crystal & space group & case & method & remark & result \\
\hline
freestanding Hf$_{0.5}$Zr$_{0.5}$O$_{2}$ membrane with (111) faces and 5 cation layers, derived from the polar oIII polymorph (Pca2_1) & - & -1.5% in-plane biaxial strain, no adsorbates, polar axis along [001], Hf and Zr on alternating planes & r²SCAN+rVV10 & not checked against measurements & layer-resolved ECoN, cation layer 1 from the positive (P+) polar surface 5.7; layer-resolved ECoN, cation layer 2 from the positive (P+) polar surface 6.7; layer-resolved ECoN, cation layer 3 from the positive (P+) polar surface 6.6; layer-resolved ECoN, cation layer 4 from the positive (P+) polar surface 6.6; layer-resolved ECoN, cation layer 5 from the positive (P+) polar surface 5.7 \\
gaseous TiFCl2 & - & name: dichlorofluorotitanium & ωB97M-V without VV10//ωB97X-D3(BJ) & not checked against measurements & orientationally averaged static electronic polarizability 9.08 Å³ \\
Si2Cl6 adsorbed on Si(111), with one CH3 on each top Si atom & - & coverage 0.87 per nm², intact & ωB97M-V//r²SCAN+rVV10 & not checked against measurements & binding energy to the surface (negative if bound) -0.47 eV \\
dissociative ionization of gas-phase VCl$_{3}$I by electron impact to give VCl$_{2}$I⁺ + Cl + 2e⁻ & - & - & r²SCAN-D4//ωB97X-D3(BJ) & not checked against measurements & thermodynamic threshold energy at 0 K 12.05 eV \\
amorphous SiO2 with 4.1 OH per nm² & - & reaction Ru(chd)(CO)3 → Ru(chd)(CO)2* + CO (Ru(chd)(CO)3 = tricarbonyl(1,3-cyclohexadiene)ruthenium) at a full inhibitor layer of bis(dimethylamino)dimethylsilane (bound by SiMe2(NMe2)2 + H* → SiC4H12N* + C2H7N; 2.1 per nm²), 1.45 nm² cell, gas at 10 Pa & transition-state theory on HSE06-D3(BJ)//r²SCAN+rVV10 & not checked against measurements; one patch of a glass that a learned potential made; the slab has a lower form; with estimated vibrations & log10 of the site-normalised net rate (s⁻¹) at 150 °C, parallel reactions not considered -20.2; log10 of the site-normalised net rate (s⁻¹) at 250 °C, parallel reactions not considered -16.4; log10 of the site-normalised net rate (s⁻¹) at 350 °C, parallel reactions not considered -13.8 \\
amorphous InGaZnO4 & - & O atom (bonded to 2 In, 1 Ga and 1 Zn; 3.98 Å from the defect) at interstitial H (charge +1; as a hydroxyl; nearest metals Zn at 2.2 Å, In at 2.6 Å, Ga at 2.7 Å, In at 2.8 Å and Ga at 2.9 Å) & DFT-r2SCAN & not checked against measurements; a learned potential made the glass; without the cell's charged background, about 0.2 eV higher per unit of positive charge; with the core hole its sign may differ & ΔE$_{B}$(O 1s, initial state) with respect to the pristine-film O average 0.27 eV; defect-induced initial-state shift in the O 1s binding energy of the same atom -0.03 eV \\
polar orthorhombic Hf$_{0.5}$Zr$_{0.5}$O$_{2}$ (space group 29) with a cation-site Ti fraction of 6.25% & - & (111) film, +2% biaxial strain, Hf$_{15}$Zr$_{15}$Ti$_{2}$O$_{64}$ SQS cell, homogeneous polarization switching with polar and spacer layers interchanged & HSE06 on r²SCAN+rVV10 geometries & another path to the same state is lower & computed energy band gap (at the transition state) 5.10 eV \\
Cu & Fm-3m & Mo_Cu–P_Cu defect pair, 108-site supercell, pair separation 2.43 Å, lattice-site separation 2.53 Å, 4 common host neighbors & DFT-r2SCAN & this method missed its lab check on indium's pairs in Cu and Ag & binding energy E$_{b}$ (positive values indicate an attractive interaction) 0.437 eV \\
3C-SiC & - & migration of the germanium interstitial, path: the lowest for long-range travel, charge +4 & DFT-r2SCAN & not checked against measurements & activation energy for migration under hydrostatic strain, volume change -1.5% 4.081 eV; activation energy for migration under hydrostatic strain, volume change +1.5% 3.929 eV; lowest migration barrier over all orientations under -2% biaxial strain in the (001) plane 3.970 eV; lowest migration barrier over all orientations under +2% biaxial strain in the (001) plane 3.572 eV; migration energy at -1% strain under uniaxial stress along [110], most favorable orientation 4.001 eV; migration energy at +1% strain under uniaxial stress along [110], most favorable orientation 3.866 eV \\
monolayer MoS2, with one top S in 16 missing & - & etch step NF3(g) → F (on 2 Mo) + NF2 (near the surface, with no covalent bond to it) (NF3 breaking its N-F bond), simulation box with 1.40 nm² in-plane area & r²SCAN+rVV10 & not checked against measurements & ΔE$_{ads}$ prior to reaction (< 0 when bound) -0.22 eV \\
MnP-structured NiSi(010) on both sides of 7 F atoms per square nanometre & - & from bottom to top, no twist between close-packed directions & DFT-r2SCAN & an idealized interface; a lower structure may exist & Bader charge per area on the F (positive = electron loss) -6.3 e/nm² \\
non-crystalline In–Ga–Zn oxide with [In]:[Ga]:[Zn] = 5:1:3 & - & O atom (neighbours Zn at 2.08 Å (which has 4 O), In at 2.14 Å (5 O), In at 2.15 Å (5 O), In at 2.28 Å (6 O); 2.69 Å from the defect) at an O vacancy (charge 0; the missing O was bonded to 2 In and 2 Zn; nearest metals In at 1.4 Å, Zn at 1.8 Å, Zn at 2.6 Å, In at 2.6 Å and Zn at 3.1 Å) & r²SCAN with a full core hole & such values missed their lab check; a learned potential made the glass & O K-edge XAS onset shift vs. the same atom in the defect-free structure -0.16 eV; O K-edge absorption centroid shift relative to the same atom without the defect -0.16 eV \\
amorphous Si$_{3}$N$_{4}$ surface with 4.3 NH$_{2}$ nm⁻² and 4.3 NH nm⁻² & - & AlCl3 adsorbed, cell footprint 1.16 nm², gas pressure set to 10 Pa & transition-state theory on rev-vdW-DF2//r²SCAN+rVV10 & not checked against measurements; one patch of a glass that a learned potential made; the slab has a lower form & log10 of the equilibrium fractional coverage of the molecular (non-dissociated) precursor state at 250 °C, ignoring its reactions 0.0 \\
non-crystalline In–Ga–Zn oxide with [In]:[Ga]:[Zn] = 2:1:1 & - & O atom (bonded to 3 In; to 4 In without the defect; 2.38 Å from the defect) at an O vacancy holding two H (charge +2; as one H on metal and a hydroxyl; the missing O was bonded to 3 In; nearest metals In at 1.9 Å, In at 2.1 Å, In at 2.3 Å, In at 3.1 Å and Ga at 3.3 Å) & DFT-r2SCAN & such values missed their lab check; a learned potential made the glass & ¹⁷O quadrupolar coupling constant C_Q 5.35 MHz; asymmetry parameter η of the electric field gradient tensor 0.24 \\
the reaction Rh(cod)(Cp)* → Rh(cyclo[CH2CH2CHCHCH2CHCHCH])(Cp)* + H* on Rh(111) & - & cod: 1,5-cyclooctadiene & r²SCAN+rVV10//rev-vdW-DF2 & the same calculation in rev-vdW-DF2 missed its lab check; the slab's lower magnetic state isn't used & intrinsic activation energy of the surface step, from the adsorbed reactant 0.88 eV; transition-state level on the energy profile, with the gas-phase reactant as zero -1.05 eV \\
(0001) surface of fluorinated α-Al$_{2}$O$_{3}$, 15.3 F atoms/nm² & - & reaction Al* + F* + Zn(C2H5)2(g) → Al(C2H5)* + ZnF(C2H5)(g) at a top Al atom (originally bonded to 3 O and 3 F), periodic surface cell, 1.37 nm² in area & rev-vdW-DF2//r²SCAN+rVV10 & not checked against measurements & ligand-uptake reaction energy 1.84 eV \\